{"formula": "clean (111) facet of Cu", "case": "reaction MoO2(acac)2 → MoO2(acac)* + acac* (MoO2(acac)2 = bis(acetylacetonato)dioxomolybdenum), supercell area 1.48 nm², p_gas = 10 Pa", "xc": "transition-state theory on optB88-vdW//r2SCAN+rVV10", "remark": "r2SCAN+rVV10 missed its lab check on sticking probabilities; a higher saddle may lie on the way; crowded by its periodic images; the saddle may be that of another motion; with estimated vibrations", "log k (base 10, k in s⁻¹) for the surface reaction from the adsorbed state at 250 °C": -2.2}
{"formula": "amorphous Si3N4 with 4.3 NH2 and 4.3 NH per nm²", "case": "reaction N-[C6H12BO2]* + Ru(EtCp)2 → N-Ru(EtCp)* + [C6H12BO2]EtCp (Ru(EtCp)2 = bis(ethylcyclopentadienyl)ruthenium) at a full inhibitor layer of pinacolborane (bound by HBpin + H* → BC6H12O2* + H2; 1.7 per nm²), 1.16 nm² cell, gas at 10 Pa", "xc": "transition-state theory on ωB97M-V//r2SCAN+rVV10", "remark": "not checked against measurements; from a constrained structure, not a true saddle; its edge-sharing tetrahedra may be unusually reactive; one patch of a glass that a learned potential made; the slab has a lower form; with estimated vibrations", "log k (base 10, k in s⁻¹) for the surface reaction from the adsorbed state at 250 °C": -46.6}
{"formula": "Ru(0001) with O adatoms occupying 25% of the hcp hollow sites in a (2×2) array", "case": "reaction [C4H9S]* + HfCl4 → Cl* + [C4H9S]HfCl3* at a full inhibitor layer of butanethiol (bound by BuSH → C4H9S* + ½ H2; 5.7 per nm²), less one molecule per cell,, supercell area 1.76 nm², p_gas = 10 Pa", "xc": "transition-state theory on rev-vdW-DF2//r2SCAN+rVV10", "remark": "not checked against measurements; from a constrained structure, not a true saddle; the reference layer relaxed to a lower form; the top may be a constrained point on the way into the layer; with estimated vibrations", "log k (base 10, k in s⁻¹) for the surface reaction from the adsorbed state at 250 °C": -7.3}
{"formula": "OH-terminated amorphous SiO2 (4.1 OH nm⁻²)", "case": "reaction O-[C3H9Si]* + GaCl3 → O-GaCl2* + [C3H9Si]Cl at a full inhibitor layer of (dimethylamino)trimethylsilane (bound by SiMe3(NMe2) + H* → SiC3H9* + C2H7N; 2.8 per nm²), less one molecule per cell,, supercell area 1.45 nm², p_gas = 10 Pa", "xc": "transition-state theory on rev-vdW-DF2//r2SCAN+rVV10", "remark": "not checked against measurements; one patch of a glass that a learned potential made; the slab has a lower form; with estimated vibrations", "log k (base 10, k in s⁻¹) for the surface reaction from the adsorbed state at 250 °C": -2.5}
{"formula": "clean (110) facet of W", "case": "reaction Hf(NMe2)4 → Hf(NMe2)3* + NMe2* (Hf(NMe2)4 = tetrakis(dimethylamido)hafnium) at a full inhibitor layer of butylsilane (bound by SiH3(nBu) → SiC4H11* + ½ H2; 4.7 per nm²), supercell area 1.48 nm², p_gas = 10 Pa", "xc": "transition-state theory on optB88-vdW//r2SCAN+rVV10", "remark": "not checked against measurements; from a constrained structure, not a true saddle; with estimated vibrations", "log k (base 10, k in s⁻¹) for the surface reaction from the adsorbed state at 250 °C": -50.9}
{"formula": "Si0.5Ge0.5(100)-(2×1) slab with one H adsorbed on each atom of the surface dimers", "case": "reaction Ge-H* + MoOCl4 → Ge-Cl* + MoHOCl3, supercell area 1.22 nm², p_gas = 10 Pa", "xc": "transition-state theory on HSE06-D3(BJ)//r2SCAN+rVV10", "remark": "r2SCAN+rVV10 missed its lab check on sticking probabilities; an electron probably moves on adsorption; its electronic state is in doubt; one random arrangement of the alloy; with estimated vibrations", "log k (base 10, k in s⁻¹) for the surface reaction from the adsorbed state at 250 °C": 4.8}
{"formula": "clean TiN(100)", "case": "reaction Mo(CO)6 → Mo(CO)5* + CO* at a full inhibitor layer of ethanethiol (bound by EtSH → C2H5S* + ½ H2; 5.0 per nm²), supercell area 1.78 nm², p_gas = 10 Pa", "xc": "transition-state theory on rev-vdW-DF2//r2SCAN+rVV10", "remark": "not checked against measurements; its electronic state is in doubt; with estimated vibrations", "log k (base 10, k in s⁻¹) for the surface reaction from the adsorbed state at 250 °C": -11.2}
{"formula": "amorphous MoO3 with 4.1 × 10¹⁴ OH/cm² (model of Mo native oxide)", "case": "reaction O-H* + HfCl4 → O-HfCl3* + HCl at a full inhibitor layer of ethanol (bound by EtOH + OH* → C2H5O* + H2O; 3.4 per nm²), less one molecule per cell,, supercell area 1.46 nm², p_gas = 10 Pa", "xc": "transition-state theory on ωB97M-V//r2SCAN+rVV10", "remark": "not checked against measurements; from a constrained structure, not a true saddle; one patch of a glass that a learned potential made; the products lie above the transition state; with estimated vibrations", "log k (base 10, k in s⁻¹) for the surface reaction from the adsorbed state at 250 °C": 4.5}
{"formula": "OH-terminated amorphous HfO2 (6.7 OH nm⁻²)", "case": "reaction O-[C3H7Cl2Si]* + HfCl4 → O-HfCl3* + [C3H7Cl2Si]Cl* at a full inhibitor layer of trichloro(propyl)silane (bound by Si(nPr)Cl3 + H* → SiC3H7Cl2* + HCl; 2.5 per nm²), less one molecule per cell,, supercell area 1.19 nm², p_gas = 10 Pa", "xc": "transition-state theory on rev-vdW-DF2//r2SCAN+rVV10", "remark": "not checked against measurements; an unconfirmed saddle; one patch of a glass that a learned potential made; with estimated vibrations", "log k (base 10, k in s⁻¹) for the surface reaction from the adsorbed state at 250 °C": 0.4}
{"formula": "wurtzite CoO(0001) with 5.7 bridging OH per nm² (a model of cobalt's native oxide), carrying the product of MoOF4 → MoOF3* + F*", "case": "reaction MoOF3* + H2 → MoHF3(OH)*, supercell area 1.40 nm², p_gas = 10 Pa", "xc": "transition-state theory on HSE06-D3(BJ)//r2SCAN+rVV10", "remark": "not checked against measurements; its electronic state is in doubt; the precursor's own reaction is doubtful; with estimated vibrations", "log k (base 10, k in s⁻¹) for the surface reaction from the adsorbed state at 250 °C": -8.0}
{"formula": "Si(100)-2×1 fully covered by H–Si–Si–OH dimers with the same orientation along the row", "case": "reaction Si-H* + Ru(dmbd)(CO)3 → Si-Ru(CO)3(dmbd·H)* (Ru(dmbd)(CO)3 = tricarbonyl(2,3-dimethylbutadiene)ruthenium), supercell area 1.18 nm², p_gas = 10 Pa", "xc": "transition-state theory on rev-vdW-DF2//r2SCAN+rVV10", "remark": "this method missed its lab check on sticking probabilities; the saddle may be that of another motion; with estimated vibrations", "log k (base 10, k in s⁻¹) for the surface reaction from the adsorbed state at 250 °C": -1.1}
{"formula": "amorphous Al2O3 with 7.2 OH per nm²", "case": "reaction MoF6 → MoF5* + F* at a full inhibitor layer of ethanol (bound by EtOH + OH* → C2H5O* + H2O; 5.4 per nm²), 1.11 nm² cell, gas at 10 Pa", "xc": "transition-state theory on optB88-vdW//r2SCAN+rVV10", "remark": "not checked against measurements; one patch of a glass that a learned potential made; the slab has a lower form; with estimated vibrations", "log k (base 10, k in s⁻¹) for the surface reaction from the adsorbed state at 400 °C": 6.7}